- In₃Cu₄ScO₈ [P2/m], neutral Cu vacancy (V_Cu) (site 2 of 2), 32-atom host supercell, chemical potentials taken from the elemental phases: GGA-PBEsol (remark: doubtful) formation energy 1.20 eV
- Sc₂STe₂ [Cm]: r²SCAN+D3(BJ) mean atomic volume 26.8 Å³/atom
- CrTi2ZrN4 [P4/mmm], neutral N vacancy (next to 4 Ti and 2 Zr), 32-atom cell: r²SCAN+rVV10 average DOS within approximately ±0.4 eV of the Fermi level 0.393 states/eV per atom, spin polarization around the Fermi energy 7.29 %, largest on-site spin moment 2.711 μB
- ZrNb3C3 [R3m]: r²SCAN cell length a 3.179 Å, lattice parameter c 31.22 Å
- (110) PtRh₄Mg₅ surface [P4/mmm], slab thickness = 4.4 Å: r²SCAN ⟨d_NN⟩ 2.633 Å, film thickness t from the outermost nuclear positions 3.225 Å, closest atom–atom distance 2.578 Å
- (101̄0) GaRu₃Sc₄ surface [R3̄m], slab thickness = 6.5 Å: GGA-PBEsol theoretical band-gap energy 0.00 eV
- IrRuLaAsP [C222₁]: HISS mean atomic volume 18.2 Å³/atom
- (010) PtSr₂I surface [P2₁/m], slab thickness = 8.9 Å: HSE theoretical band-gap energy 0.00 eV
- RhAsP [P21/c]: optPBE-vdW (remark: doubtful) electron band mass 0.42 m0
- GaPtIrMn [I4̄m2], Ir-site Au (Au_Ir), on 1 of 8 sublattice sites: GGA-PBEsol energy of substitution 0.86 eV
- Cs2RbTcO4 [I-42m]: HSE theoretical band-gap energy 2.28 eV
- Ti4Ni4Ge3Si [Pm], Au substituting for Ni (site 1 of 4), 1 in 8: HSE average DOS within approximately ±0.4 eV of the Fermi level 0.373 states/eV per atom